Calculated properties

H-terminated Si(110) (one H per surface Si atom), etch step (*Si)(*SiH)SiBr2 + Br2(g) → (*Si)SiBr3 + *SiHBr (Br2 breaking the Si-Si chain bond; once the site has reacted with 1 HBr), 1.25 nm² supercell by r2SCAN+rVV10 (remark: a ligand bridges two atoms, which the equation doesn't show) -> shorter formed Si–Br bond length, final state 2.44 Å, new Si–Br bond length in the final state, longer of the two 2.44 Å